Simulation summary

* NiMn3Sc2 (P63/mmc): r2SCAN magnetic polarization J 0.33 T, spin polarisation at the Fermi level 39 %
* Ca3Cs2F8 (C2/m): r2SCAN energy above the hull (EAH) 90 meV atom⁻¹, energy of cohesion 4.89 eV/atom, theoretical density 3.18 g cm⁻³
* TlHIF7 (P-1): r2SCAN in-plane electron effective mass 2.7 m_e, density of states effective mass for electrons 5.0 m_e, 300 K effective density of conduction-band states NC 2.8e+20 per cm³, energy difference between the first and second conduction bands 0.00 eV, hole effective mass mp* 4.0 m_e, hole eff. mass (in-plane) 3.4 m_e
* Ni2LaSrSb2 (P-3m1): r2SCAN total DOS at the Fermi energy calculated with SOC 0.33 per eV per atom
* RhNiMg2Ge2 (Ibam): r2SCAN interband ε2 at 0.5 eV 64, interband ε2 at 0.75 eV 34, interband ε2 at 1 eV 25, interband ε2 at 1.25 eV 17, interband ε2 at 1.5 eV 14, interband ε2 at 2 eV 13
* NiSrBaF6 (P-31c): r²SCAN+U bulk modulus B0 56 GPa
* ZrCu2Sb2O4Se2 (I4/mmm): r2SCAN main component Vzz of the EFG tensor at O -3.20 ×10²¹ V/m², η of the EFG at O 1, absolute value of eQV_zz/h at the oxygen nucleus 1.98 MHz, highest NQR transition frequency for O 0.525 MHz, main component Vzz of the EFG tensor at Se 9.27 ×10²¹ V/m², η of the EFG at Se 0.00
* Pb2CdSnCl8 (P2/m): r²SCAN+rVV10 shifted to the HSE06 gap refractive index n for 589 nm light polarised at 32° to the c axis 2.09, refractive index at 589 nm in a direction 32° from the a axis 2.11, index of refraction for b-polarized light (589 nm) 2.13
* In2TlBr3 (P21/m): r²SCAN+rVV10 energy separation between the two highest valence bands 0.04 eV
* Rb3AgS2 (Ibam): r²SCAN+SOC r²SCAN bandgap including SOC 2.26 eV
* KC2O4N5·2H2O (P1): r²SCAN+rVV10 shifted to the HSE06 gap energy at which direct absorption first reaches 1 per micrometre 3.86 eV, computed energy difference ΔE (absorption onset minus band gap) 0.04 eV, energy at which direct absorption first reaches 10 per micrometre 3.86 eV, optical absorption coefficient for vertical transitions at a wavelength of 589 nm 0.00 per μm, maximum theoretical PV efficiency for a 0.5-micrometer-thick absorber (direct absorption only) 0.1 %
* Y2Pd3Ge2 (C2/m): r2SCAN (remark: metallic, and in good metals electrons carry most of the heat) B/G 2.61, longitudinal wave velocity 4.69 km/s, shear wave velocity 2.37 km/s, average sound velocity 2.65 km/s, ΘD 297 K, minimal lattice thermal conductivity (k_min) 0.74 W/m·K